Calculated properties

According to GGA-PBEsol, Li₂TiWO₆ [R3, rhombohedral] has a thermal pressure coefficient at 300 K (PBEsol) of 4.59 MPa/K.